Calculations on Fe5Pt4Ni (Pmmm) (+1.2% biaxial strain in the (001) plane) with hybrid DFT (HSE06) yield a density of states within about 0.2 eV of the Fermi energy of 0.364 states/eV per atom, a spin polarization P close to the Fermi level of -46.58 % and a maximum local spin moment of 3.491 μ_B.
Calculations on HfPt2S2Se4 (P-3m1) with N12-SX yield a computed band gap of 0.52 eV.